Simulation summary

compound	space group	system	functional	remark	result
Sr₄NaB₃N₆	Im3̄m, No. 229	-	HSE	-	calculated min. direct gap 4.05 eV
Ca₄Cu₂Te₃ (calcium copper telluride)	P3̄m1, No. 164	-	GGA-PBEsol	-	shear modulus G 25 GPa; elastic modulus (E) 64 GPa
Mo3Ni11C2	Cmmm	-	r²SCAN	-	volume per atom 11.2 A^3/atom
NbCsB₂O₆	Pmn2₁, No. 31	-	r²SCAN	-	self-trapping energy EST of a hole 0.88 eV; separation between the STH level and the top of the valence band 2.52 eV
As2SeS2	P21/c	interstitial H	the study of a defect in DD-RSH-CAM (with r2SCAN+rVV10's lattice and size correction)	-	defect acceptor level above the VBM (DD-RSH-CAM) 1.43 eV; DD-RSH-CAM depth of the defect's deepest level from the nearer band edge 0.57 eV; interstitial H donor level below the CBM (DD-RSH-CAM) 0.57 eV; DD-RSH-CAM formation energy of H_i⁺ at the VBM referenced to H₂ gas 0.03 eV
SbTeO₃Cl	Pnma, No. 62	-	r2SCAN+D4 (on a learned potential's structures, which DFT didn't relax again where its forces were small, with any size correction from that potential's own relaxations)	here with no correction for the supercell's size	Em(V_O) along the lowest-barrier path 0.66 eV
LaPaO₄ (lanthanum protactinium oxide)	R3̄m, No. 166	-	HSE	-	calculated min. direct gap 5.19 eV
Li3Mg2NbO6	C2/m	-	HSE	-	volume per atom 9.2 A^3/atom
AlZn₄LiSi₆S₆	Cmc2₁, No. 36	-	GGA-PBEsol	-	ΔEf -0.61 eV per atom
Hf2GeSiO8	I-4m2	-	r²SCAN	-	ΔEf -3.12 eV per atom
La2Ti3O9	I23	-	r²SCAN	-	magnetic moment 0.00 μ_B/atom
YThSi2	C2/c	-	r²SCAN	-	shear modulus G 46 GPa; elastic modulus (E) 119 GPa
V-W-Hg compound VWHg	P4/nmm, No. 129	-	r²SCAN	-	largest atomic magnetic moment 1.53 Bohr magnetons; saturation magnetisation μ_0M_s 0.35 T; unsigned degree of spin polarisation at EF 43 %; min(E_non-FM) − EFM 27 meV per magnetic atom
V-W compound V₂W	P3̄m1, No. 164	spin-restricted	r²SCAN	-	volume per atom 14.1 A^3/atom
Bi₁₅Te₂₂ (bismuth telluride)	Cm, No. 8	-	r2SCAN+rVV10	-	ρ_calc 7.19 g/cm3; energy above the convex hull of competing phases 67 meV/atom; E_coh per atom 2.72 eV per atom; Fermi-level density of states 0.12 per eV per atom
HfZn₄Lu₂O₄S₅(6 0 1) slab	C222, No. 21	-	r²SCAN	-	surface formation energy 0.78 J/m²
PbMg₂O₄ (lead magnesium oxide)	P4₁22, No. 91	(0 0 1) slab	r²SCAN	-	surface formation energy 1.15 J/m²
Ba3Ta3O10	Cmcm	-	r²SCAN	-	ΔEf -3.26 eV per atom
Ba9Ni4Sn5O27	R-3m	-	G₀W₀@r2SCAN, before the exciton	-	calculated G0W0 band gap without excitonic effects 3.44 eV
SrYTe2	R-3m	-	r²SCAN	-	magnetic moment 0.00 μ_B/atom
Ti₇B₄O₃	Immm, No. 71	-	r²SCAN	-	volume per atom 10.1 A^3/atom
CaNdAlO₄ (calcium neodymium aluminum oxide)	P4/nmm, No. 129	-	HSE	-	ΔEf -3.27 eV per atom
AgCu₆O₈ (silver copper oxide)	Pmn2₁, No. 31	-	r²SCAN	the magnetic order is undecided	largest atomic magnetic moment 0.57 Bohr magnetons; saturation magnetisation μ_0M_s 0.00 T; unsigned degree of spin polarisation at EF 0.00 %
Zr₈N₅ (zirconium nitride)	P4̄m2, No. 115	-	r²SCAN	-	volume per atom 15.0 A^3/atom